Simulation summary

- Ca2GaSb in Amm2, (010) slab, film thickness 9.2 Å: PBE+D4 theoretical VBM–CBM gap 0.00 eV